Computed values

[one-shot HSE06 on r²SCAN+rVV10 orbitals and geometries] isolated slab with 8 metal-atom layers built from bulk ferroelectric Pca21 HfO2 in the (101) orientation, [001] polar axis, 1×2 in-plane supercell, 1 extra O²⁻ on the positive surface and 1 missing from the negative surface per 73 Å² (remark: this method missed its lab check; the k-mesh can miss a band edge): ionization energy from the bulk VBM at the positive polar surface = 7.93 eV, bulk-referenced IP on the negative side of the polarization = 7.30 eV
[ωB97M-V without VV10//ωB97X-D3(BJ)] gaseous Cu(CO)2, name: dicarbonylcopper (remark: not checked against measurements): static isotropic electronic polarizability α_iso = 15.7 Å3
[r²SCAN+rVV10] MeOH adsorbed on fluorinated β-Ga2O3(010), with 2.9 terminal F and 8.7 bridging F per nm², undissociated, 0.73 molecules/nm² (remark: the surface is metastable, as it has a lower form): shortest O_ads–Ga_surf bond distance = 1.96 angstrom, d_min(H···F) for O-H···F hydrogen bonds donated by the adsorbate = 1.54 angstrom, largest O-H bond length change, adsorbed minus free molecule = 0.037 angstrom, largest C-O bond length change, adsorbed minus free molecule = 0.032 angstrom, largest C-H bond length change, adsorbed minus free molecule = -0.011 angstrom
[ωB97M-V//r²SCAN+rVV10] methylated amorphous SiO2 (a model of SiOCH), with 2.8 Si-CH3 and 1.4 OH per nm², reaction O-H* + Ru(tmm)(CO)3 → O-Ru(CO)3(tmm·H)* (Ru(tmm)(CO)3 = tricarbonyl(trimethylenemethane)ruthenium) at a full inhibitor layer of methanesulfonic acid (bound by MeSO3H + OH* → CH3SO3* + H2O; 0.7 per nm²), 1.45 nm² cell (remark: not checked against measurements; one patch of a glass that a learned potential made; the slab may have a lower form): apparent barrier (transition state vs. separated reactants) = 2.10 eV, barrier height measured from the adsorbed state = 2.62 eV, change in transition-state energy due to the inhibitor (inhibited − uninhibited, most favorable site on each) = 1.47 eV, ΔE, separated reactants → adsorbed products = 0.81 eV
[r²SCAN+rVV10 with PBEsol's Born charges and ε∞] perovskite SrTiO3 with 4 Ba for Sr in 8 formula units, one quasi-random cell, (111) film at +2% biaxial strain, space group Cc, pseudocubic axes a ≤ b ≤ c, single domain at 0 K and fixed strain (remark: this method missed its lab check; for one orientation of the dopants; the cell is polar, so this may be a frozen ferroelectric's response; omits the quantum motion that keeps real SrTiO3 non-polar): orientationally averaged static dielectric constant = 56.6, out-of-plane static dielectric constant = 53.9, static dielectric constant ε_0 in the a direction = 48.9, static permittivity ε_b = 60.4, static permittivity ε_c = 60.4
[r²SCAN + T-matrix and Boltzmann transport] 3C-silicon carbide, indium atom occupying a carbon lattice site (InC), q = +2, S = 3/2, without phonon–carrier scattering, n_def = 1×10²⁰ cm⁻³ (remark: this method missed its lab check on dopants that give free carriers; the defect's scattering is probably a little low; leaves out scattering by the defect's spin or reorientation): average inverse relaxation time for phonon-defect scattering at 2 THz (force-constant change ΔK only) = 0.24 ns⁻¹, average inverse relaxation time for phonon-defect scattering at 3 THz (force-constant change ΔK only) = 1.3 ns⁻¹, average inverse relaxation time for phonon-defect scattering at 4 THz (force-constant change ΔK only) = 5.9 ns⁻¹, average inverse relaxation time for phonon-defect scattering at 6 THz (force-constant change ΔK only) = 270 ns⁻¹, average inverse relaxation time for phonon-defect scattering at 8 THz (force-constant change ΔK only) = 160 ns⁻¹, average inverse relaxation time for phonon-defect scattering at 12 THz (force-constant change ΔK only) = 120 ns⁻¹
[PBEsol] O at the asymmetric 35.4° grain boundary (1 -4 1)/(-11 -4 5) (Σ27) in bcc Mo, lowest-energy configuration from the search, coverage 6.33 nm⁻² (remark: not checked against measurements; the solute changed the boundary's structure): per-solute average segregation energy vs. the ground-state site in bulk Mo, negative if bound = -2.78 eV
[rev-vdW-DF2 with spin-orbit coupling] 5-layer stack of WSe2 in AbA BcB CaC AcA CbC stacking, atomic planes listed from the bottom, A/B/C for anions and a/b/c for cations (remark: not checked against measurements): E_CBM(0.56 Γ→K) − E_vac (top side) = -4.193 eV, share of the CBM partial charge density in layer 1 from the bottom = 30 %, share of the CBM partial charge density in layer 2 from the bottom = 40 %, share of the CBM partial charge density in layer 3 from the bottom = 24 %, share of the CBM partial charge density in layer 4 from the bottom = 6 %, share of the CBM partial charge density in layer 5 from the bottom = 1 %